Calculated properties

According to PBE0-D3(BJ)/SMD//B3LYP-D4 with no outer waters, the exchange reaction C$_6$H$_6$O$_2$ + [VO$_2$(OH)$_2$]⁻ ⇌ H$_2$O + [VO$_2$(C$_6$H$_5$O$_2$)(OH)]⁻ in aq. solution (ligand, in any protonation state: catecholate) (remark: not checked against measurements, and ωB97M-V/SMD's mean absolute error on binding constants is 8.1 log units) has a decadic logarithm of K$_{eq}$ at 25 °C of 0.5.
At the r²SCAN level, an interstitial O2 molecule in amorphous InGaZnO4 (charge -2, as a peroxide ion, with O bonded to Ga at 1.97 Å, Zn at 2.09 Å, Zn at 2.25 Å, and O bonded to In at 2.22 Å, In at 2.27 Å, Zn at 2.37 Å) (remark: a learned potential made the glass) shows an O–O bond length of 1.476 angstrom, a highest harmonic wavenumber of the defect with the host atoms frozen of 879 cm^-1 and an average Bader charge of those O atoms of -0.72 e.